DFT results

a-InGaZnO4 at a low density of 5.53 g/cm³, In atom (bonded to 6 O; to 5 O without the defect; 2.61 Å from the defect) at interstitial H (charge -1; as a hydroxyl; nearest metals Zn at 2.3 Å, In at 2.5 Å, In at 2.6 Å, In at 3.0 Å and Ga at 3.5 Å) by r2SCAN meta-GGA (remark: such values missed their lab check, which had only other elements; a learned potential made the glass; metals trap two of the electrons, and in HSE06 such forms are almost never as stable as charge +1; includes a lasting rearrangement of the glass) => C_Q (e²qQ/h) of ¹¹⁵In 208 MHz, asymmetry parameter η of the electric field gradient tensor 0.20